Computed values

CaZrMn4Si4 in P4/mmm, No. 123 by r2SCAN => shear modulus 83 GPa, Young's modulus 205 GPa
Rb2CrO3 in C2/c by r²SCAN+U => shear modulus 25 GPa, Young's modulus 65 GPa
La3BiO7 in Cmcm, No. 63 by r²SCAN+rVV10 => shear modulus 65 GPa, Young's modulus 169 GPa
Pd2SnAs in P21/c by r2SCAN => shear modulus 26 GPa, Young's modulus 73 GPa
LiCuO in I4/mmm, No. 139 by r2SCAN => shear modulus 36 GPa, Young's modulus 93 GPa
AsCl2F in Pnma, No. 62 by r2SCAN => shear modulus 3 GPa, Young's modulus 8 GPa
IrCu in R-3m, No. 166 by r2SCAN => shear modulus 107 GPa, Young's modulus 281 GPa
CaMg30VO32 in P4/mmm, No. 123 by r²SCAN+U => shear modulus 130 GPa, Young's modulus 308 GPa
Ag2HgSnSeS3 in Cm by r2SCAN => shear modulus 14 GPa, Young's modulus 38 GPa
VMoB2 in Amm2, No. 38 by r2SCAN => shear modulus 224 GPa, Young's modulus 542 GPa
Gd3YV4O16 in C222, No. 21 by r2SCAN => shear modulus 50 GPa, Young's modulus 133 GPa
CuPdS2 in P2_1/c, No. 14 by r2SCAN => shear modulus 29 GPa, Young's modulus 78 GPa
Nb3C2 in R-3m by r²SCAN+rVV10 => shear modulus 145 GPa, Young's modulus 366 GPa
Y4NiAu3 in Amm2, No. 38 by r2SCAN => shear modulus 23 GPa, Young's modulus 63 GPa
LiPd7 in Fm-3m, No. 225 by r2SCAN => shear modulus 58 GPa, Young's modulus 156 GPa
Lu5Ge3 in P63/mcm by r2SCAN => shear modulus 65 GPa, Young's modulus 155 GPa
Sr3Rh2Sb2 in Pbcm, No. 57 by r2SCAN => shear modulus 32 GPa, Young's modulus 82 GPa
ordered Hf0.5Zr0.5N in P6_3/mmc, No. 194 by r2SCAN => shear modulus 189 GPa, Young's modulus 457 GPa
Rh13Pt3 in Amm2 by PBEsol => shear modulus 160 GPa, Young's modulus 407 GPa
BaPdGa in P213 by r2SCAN => shear modulus 10 GPa, Young's modulus 27 GPa
Li3Ti4O8 in R-3m, No. 166 by r2SCAN => shear modulus 81 GPa, Young's modulus 201 GPa
Sc3SiC in P4/mbm, No. 127 by r2SCAN => shear modulus 88 GPa, Young's modulus 210 GPa
K2CrOF5 in Cmcm, No. 63 by r²SCAN+U => shear modulus 10 GPa, Young's modulus 27 GPa
Y4PtIn in F-43m, No. 216 by r2SCAN => shear modulus 29 GPa, Young's modulus 76 GPa
Sc5Sb4Se in R-3m, No. 166 by r²SCAN+rVV10 => shear modulus 45 GPa, Young's modulus 113 GPa
ZrGeTe3 in Pnma, No. 62 by r2SCAN => shear modulus 10 GPa, Young's modulus 25 GPa
La4Mn3RuSi4 in P-4m2, No. 115 by r²SCAN+rVV10 => shear modulus 40 GPa, Young's modulus 100 GPa
CrSnSbO6 in P4_2nm, No. 102 by r²SCAN+U => shear modulus 110 GPa, Young's modulus 283 GPa
Ti4CrGe3 in P-31m, No. 162 by r2SCAN => shear modulus 83 GPa, Young's modulus 205 GPa
CuAsS2 in Pnma, No. 62 by r2SCAN => shear modulus 27 GPa, Young's modulus 66 GPa
Rb2W2O7 in P21/c by r²SCAN+U => shear modulus 33 GPa, Young's modulus 83 GPa
PaCu4Al2 in I4/mmm by r2SCAN => shear modulus 65 GPa, Young's modulus 170 GPa